* hydrogenated amorphous silicon carbonitride (SiCN:H) with 39% H (modelled as Si36N22C28H54), reaction Si-CH3 + H2S → Si-SH + CH4 of one molecule with one Si-CH3 bond, at one 1.87 Å bond picked for a low transition state, with the attacked Si bonded to 1 N and 3 C, and the leaving C to 3 H and 1 Si at angles of 111°, 111° and 112° to the bond, with the molecule beside it, before it reacts: r2SCAN+rVV10 (remark: the glass is a bond-switching model) distance from the attacked Si to the leaving C 1.87 Å, distance from the attacked Si to the molecule's S 4.40 Å, distance from the molecule's S to the transferred H 1.34 Å, distance from the leaving C to the transferred H 2.83 Å
* organosilicate glass (SiCOH) with two methyl groups to three Si (modelled as Si27C18O45H54), reaction Si-CH3 + NH3 → Si-NH2 + CH4 of one molecule with one Si-CH3 bond, at one 1.83 Å bond picked as typical, with the attacked Si bonded to 3 O and 1 C, and the leaving C to 3 H and 1 Si at angles of 108°, 111° and 113° to the bond, with the molecule beside it, before it reacts: r2SCAN+rVV10 (remark: the glass is a bond-switching model) distance from the attacked Si to the leaving C 1.83 Å, distance from the attacked Si to the molecule's N 3.36 Å, distance from the molecule's N to the transferred H 1.02 Å, distance from the leaving C to the transferred H 3.59 Å
* hydrogenated amorphous silicon-carbon alloy (a-SiC:H) with 42 at.% H (model composition Si40C44H60), reaction Si-C + H2 → Si-H + H-C of one molecule with one Si-C bond, at one 1.89 Å bond picked as typical, with the attacked Si bonded to 4 C, and the leaving C to 2 H and 2 Si at angles of 105°, 107° and 115° to the bond, with the molecule beside it, before it reacts: r2SCAN+rVV10 (remark: the glass is a bond-switching model) distance from the attacked Si to the leaving C 1.88 Å, distance from the attacked Si to the molecule's attacking H 4.30 Å, distance from the molecule's attacking H to the transferred H 0.75 Å, distance from the leaving C to the transferred H 3.29 Å
* methyl-terminated OSG (SiCOH) with Me/Si = 1.0 (Si22C22O33H66 cell), reaction Si-CH3 + HCl → Si-Cl + CH4 of one molecule with one Si-CH3 bond, at one 1.84 Å bond picked for a low transition state, with the attacked Si bonded to 3 O and 1 C, and the leaving C to 3 H and 1 Si at angles of 111°, 111° and 112° to the bond, with the molecule beside it, before it reacts: r2SCAN+rVV10 (remark: the glass is a bond-switching model) distance from the attacked Si to the leaving C 1.83 Å, distance from the attacked Si to the molecule's Cl 3.79 Å, distance from the molecule's Cl to the transferred H 1.31 Å, distance from the leaving C to the transferred H 3.26 Å
* amorphous Si28B24N54C8H10 cell representing SiBCN with 8 at.% H, reaction Si-C + NH3 → Si-NH2 + H-C of one molecule with one Si-C bond, at one 1.77 Å bond picked for a low transition state and for a low product, with the attacked Si bonded to 2 N and 1 C, and the leaving C to 1 B and 2 Si at angles of 110° and 117° to the bond, with the molecule beside it, before it reacts: r2SCAN+rVV10 (remark: the glass is a bond-switching model) distance from the attacked Si to the leaving C 1.81 Å, distance from the attacked Si to the molecule's N 1.86 Å, distance from the molecule's N to the transferred H 1.03 Å, distance from the leaving C to the transferred H 3.13 Å
* amorphous Si40O40N18C10H14 cell representing SiOCN with 11 at.% H, reaction Si-C + NH3 → Si-NH2 + H-C of one molecule with one Si-C bond, at one 1.88 Å bond picked as typical, with the attacked Si bonded to 2 O, 1 N and 1 C, and the leaving C to 2 H and 2 Si at angles of 106°, 106° and 129° to the bond, in the product: r2SCAN+rVV10 (remark: the glass is a bond-switching model) distance from the attacked Si to the leaving C 2.72 Å, distance from the attacked Si to the molecule's N 1.72 Å, distance from the molecule's N to the transferred H 2.05 Å, distance from the leaving C to the transferred H 1.08 Å
* OSG (SiCOH) with a Si-CH2-Si to Si-O-Si ratio of 1:3 (Si32C16O48H32 cell), reaction Si-C + HCl → Si-Cl + H-C of one molecule with one Si-C bond, at one 1.86 Å bond picked as typical, with the attacked Si bonded to 2 O and 2 C, and the leaving C to 2 H and 2 Si at angles of 107°, 110° and 115° to the bond, with the molecule beside it, before it reacts: r2SCAN+rVV10 (remark: the glass is a bond-switching model) distance from the attacked Si to the leaving C 1.87 Å, distance from the attacked Si to the molecule's Cl 4.02 Å, distance from the molecule's Cl to the transferred H 1.32 Å, distance from the leaving C to the transferred H 2.85 Å